Simulation summary

At the MACE-MPA-0 (machine-learned potential) level, GST-225 (Cm, monoclinic) (+1% strain applied along the [001] axis) shows a strain energy per atom of 0.402 meV per atom and a uniaxial stress (tension positive) of 0.390 GPa. At the PET-OMat-S (machine-learned potential) level, ordered Ge1.5Si1.5N4 (P-6, hexagonal) (ε = +1% along [0001], all other strain components zero) shows a strain energy per atom of 1.583 meV per atom and a uniaxial stress (tension positive) of 4.336 GPa.